First-principles data

Calculations on Pt2GeSi in P21/m with r²SCAN yield a K$_{0}$ of 169 GPa.
Calculations on Al1 In1 O3 in C2/m with PBEsol yield a K$_{0}$ of 152 GPa.
Calculations on Co7Pt24Si in Pm-3m with r²SCAN yield a K$_{0}$ of 245 GPa.
Calculations on Ge6 Ir7 Ti4 in Im$\bar{3}$m with r²SCAN yield a K$_{0}$ of 220 GPa.